Simulation summary

At the DD-PBE0 on HSE06 geometries level, Sc on the Zr site paired with C on the O site in baddeleyite (zirconia) (charge +1, spin 1, on the O site with 3 Zr at a mean 2.09 Å, about C1 symmetry, nucleus: Sc with 6 O at 2.03 to 2.22 Å and 1 C at 2.37 Å, part of the defect, 2.37 Å from the atom with the most spin) (remark: not checked against measurements; the sign means little, as η is near 1) shows an e²qQ/h of ⁴⁵Sc of 15.2 MHz.